Computed values

Formula	Space group	Case	Method	Result
calcite-type aluminum orthoborate	-	temperature: 300	hybrid DFT (HSE06)	lattice thermal conductivity along c at 300 K by the Boltzmann equation in HSE06 40.64 W/(m K)
CaGe3Se4	Pm	-	HSEsol	volume 23.6 Å³/atom